Calculations on a Ga atom (bonded to 5 O at 1.88 to 1.96 Å) in low-density non-crystalline InGaZnO4 (mass density 5.24 g/cm³) (pristine, quenched model 2) with HSE06 on r²SCAN geometries (remark: such values missed their lab check; a learned potential made the glass) yield a ⁷¹Ga NMR quadrupolar coupling parameter C_Q of 14.1 MHz.